Calculations on an O atom (bonded to 2 In, 1 Ga and 1 Zn; to 1 In, 1 Ga and 1 Zn without the defect; 3.30 Å from the defect) at interstitial H (charge -1; as a hydroxyl; nearest metals Ga at 2.2 Å, Zn at 2.4 Å, Ga at 2.4 Å, In at 2.9 Å and Ga at 3.0 Å) in amorphous InGaZnO4 with LAK on r2SCAN geometries (remark: such values missed their lab check; a learned potential made the glass; metals trap two of the electrons, and in HSE06 such forms are almost never as stable as charge +1; includes a lasting rearrangement of the glass) yield an oxygen-17 quadrupolar coupling C_Q of 2.09 MHz.